Computed values

Sr3CaN2H2 (#166); DFT-r2SCAN; effective mass of electrons 0.60 mₑ
Ru3CuAl2(10-10) surface (#164), 14.5 Å thick; DFT-HSE06 (remark: doubtful: it includes the strain energy of another functional's geometry); E_surf 2.28 J/m2
ScGa2Al3N6 (P3m1), S substituting for N (site 4 of 6), 1 in 18; DFT-r2SCAN; total spin magnetic moment of the cell 1 Bohr magnetons; max. atomic spin moment ms 0.059 Bohr magnetons
Cu7Ge (#225), neutral V_{Ge}, 32-atom simulation cell; N12-SX; D(E) averaged from about 0.4 eV below to about 0.4 eV above EF 0.217 states/eV per atom
InGa2Sb3(110) surface (#36), 8.6 Å thick; DFT (LDA); E_surf 0.51 J/m2
Pb3Zr2TiO9 (Amm2), Sb substituting for Zr, 1 in 4; DFT-r2SCAN; a-axis lattice constant 12.15 Å; b lattice parameter 5.853 Å; unit-cell parameter c 5.953 Å; mean dopant–neighbour distance over the 6 closest atoms 2.102 Å; relative change in mean atomic volume -0.035 %
Nb4Se7S (P3m1); r2SCAN-L (remark: doubtful: it includes the strain energy of another functional's geometry); heat of formation -0.94 eV per atom
L12 CrPt3 (Pm-3m), Ca substituting for Cr, 1 in 8; DFT-r2SCAN; D(E) averaged from about 0.4 eV below to about 0.4 eV above EF 1.105 states/eV per atom; DOS spin polarization near EF 43.80 %; max. atomic spin moment ms 3.212 Bohr magnetons
YRuRhSn (#216); DFT-PBEsol; heat of formation -0.62 eV per atom
MgTe (R-3m), sheet, 2 layers; PBEsol+D3(BJ); valence band maximum below the vacuum level 5.89 eV
Ba2SrIn2As4 (P-1), Sb substituting for As (3-fold site), 1 in 16; optPBE-vdW (remark: doubtful: it includes the strain energy of another functional's geometry); substitution energy E_sub 0.32 eV
WSTe (#187), As_{Te}, substitution level 1/8; rev-vdW-DF2; substitution energy E_sub 0.09 eV
Cs4Sn2BrCl3I4 (#12); DFT (LDA); cell volume per atom 39.6 Å^3/atom
Na4GaI5(010) surface (#12), 9.1 Å thick; DFT-HSE06; calculated Eg^dir 3.787 eV
ScNbGe (P4/nmm); PET-OMAD-S (machine-learned potential) (remark: without LO-TO splitting); ω_max(Γ) 255 cm^-1
rutile tin dioxide, Li_{Sn}, substitution level 1/8; SCAN+rVV10 (remark: doubtful); total spin magnetic moment of the cell 3 Bohr magnetons; max. atomic spin moment ms 0.413 Bohr magnetons